Simulation summary

[hybrid DFT (HSE06)] BaO8SrW2 (I-4, No. 82): hole effective mass (harmonic mean over directions) = 2.729 mₑ, BaWO4–SrWO4 mixing energy (I41/a endmembers as reference) = 8.904 meV per atom